Calculated properties

a shorted capacitor of polar (Pca21) Hf0.5Zr0.5O2 (111) between Ru(0001) electrodes (6 cation planes thick, ordered alloy, hcp Ru strained to fit the film, abrupt single-domain model, polarization counted from cubic fluorite, with Ta in place of the metal of the electrode's first plane at its top interface, polarized away from the top interface) was studied in TASK on r2SCAN+rVV10 geometries (remark: not checked against measurements; an electrode reconstructed), where its change of the top interface's conduction-band barrier relative to the unmodified interface equals -0.60 eV.
Within LDA on r2SCAN+rVV10 geometries, a ferroelectric Pca2_1 Hf0.5Zr0.5O2(001) film sandwiched between Ti-terminated TiN(111) electrodes under short-circuit conditions (8 cation planes thick, ordered alloy, rock-salt TiN strained to the film, abrupt single-domain model, polarization relative to cubic fluorite, Al in place of the metal of the electrode's first plane at the top interface, polarized away from the top interface) (remark: not checked against measurements; the film became distorted at an interface; the reference film became distorted at an interface) is found to have a change of the top interface's conduction-band barrier relative to the unmodified interface of -0.14 eV.